r²SCAN+rVV10 predicts that the reaction MoCl5 → MoCl4* + Cl* at a full inhibitor layer of (dimethylamino)dimethyl(3,3,3-trifluoropropyl)silane (bound by SiMe2(C2H4CF3)(NMe2) → SiC6H13NF3* + CH3*; 1.3 per nm²), less one molecule per cell, on clean W(110) (1.48 nm² cell) (remark: not checked against measurements; a higher saddle may lie on the way; an unconfirmed saddle) has a TS energy relative to separated reactants of -6.24 eV, a ΔE‡ (from the adsorbed state) of 0.18 eV and an increase in TS energy caused by the inhibitor, relative to the uninhibited surface, each at its best site of 0.52 eV.

transition-state theory on HSE06-D3(BJ)//r²SCAN+rVV10 predicts that HfCl4 adsorbed on a full inhibitor layer of (dimethylamino)trimethylsilane (bound by SiMe3(NMe2) + H* → SiC3H9* + C2H7N; 3.4 per nm²), less one molecule per cell, on Si(100)-(2×1), with one OH and one H on each dimer, and every OH on the same side of the row (1.18 nm² cell) (remark: not checked against measurements; with estimated vibrations) has an Arrhenius desorption activation energy of the intact molecule at 250 °C of 1.13 eV, a log10 of the molecular desorption rate constant in s⁻¹ at 150 °C of 4.7, a log10 of the molecular desorption rate constant in s⁻¹ at 250 °C of 7.3 and a log10 of the molecular desorption rate constant in s⁻¹ at 350 °C of 9.0.

transition-state theory on HSE06-D3(BJ)//r²SCAN+rVV10 predicts that the reaction MoO2Br* + H2 → MoHO2* + HBr on N-MoO2Br* on AlN(0001) (surface Al terminated by 75% NH2 and 25% NH3), formed by reaction of MoO2Br2 with N-H* and elimination of HBr (1.00 nm² cell, gas at 10 Pa) (remark: not checked against measurements; an unconfirmed saddle; the polar slab has an unscreened field; the precursor's own reaction is doubtful; with estimated vibrations) has an Arrhenius activation energy for reaction from the adsorbed state (250 °C) of 1.43 eV, a decadic logarithm of the rate coefficient in s⁻¹ for reaction out of the adsorbed state at 250 °C of -2.2 and a base-10 logarithm of the reactive sticking coefficient, 250 °C of -14.8.

transition-state theory on r²SCAN+rVV10 predicts that the reaction [C4H6O2]H* + RuO4 → [C4H6O2]ORuO2(OH)* at a full inhibitor layer of butanoic acid (bound by nPrCOOH → C4H7O2* + ½ H2; 5.6 per nm²) on bare TiN(100) (1.78 nm² cell, gas at 10 Pa) (remark: not checked against measurements; an unconfirmed saddle; each molecule is taken to wait as the bound ion; the adsorbed precursor is ionized, so this holds only at about one per cell; the product can fall back, so it assumes a further step that takes 1 s; with estimated vibrations) has a base-10 logarithm of the per-site net rate in s⁻¹ at 150 °C, assuming no competing reactions of -5.1, a base-10 logarithm of the per-site net rate in s⁻¹ at 250 °C, assuming no competing reactions of -2.4 and a base-10 logarithm of the per-site net rate in s⁻¹ at 350 °C, assuming no competing reactions of -2.9.